Computed values

monoclinic Pb₃Sn₂CdTe₆ [C2/m]
functional: SOGGA11
remark: doubtful: the gap is so narrow that the bands may be crossed or inverted
calculated smallest direct gap: 0.365 eV